- SrPb3Ti4O12 (Amm2), neutral Pb vacancy (site 1 of 3), 40-atom cell: r2SCAN0 (remark: doubtful) theoretical widest gap near the Fermi level 2.485 eV
- Y7PbN8 (#69), close pair: PET-OMat-S (machine-learned potential) interaction energy of the pair (negative for attraction) -0.040 eV
- Sr5N2S2 (#12), (110) slab, 13.4 Å film: HISS electron affinity 1.98 eV
- Y2HfRh2 (P4/mbm), (100) surface, 6.9 Å film: DFT-PBEsol surface energy 1.91 J/m2
- ScAgTe2 (#113): r2SCAN+D3(BJ) energy of formation -0.93 eV/atom
- Mg2PdAl (#194), (11-20) slab, 10.9 Å film: v2-sregTM work function 4.26 eV
- TaNbB2 (#123): MS-PBEl density of states within about 0.4 eV of the Fermi level 0.205 states/eV per atom, energy of mixing from TaB and NbB in the Fm-3m structure -1.831 meV/atom
- TeSO4 (#46), (010) slab, 12.3 Å film: DFT-PBEsol ionization energy 7.07 eV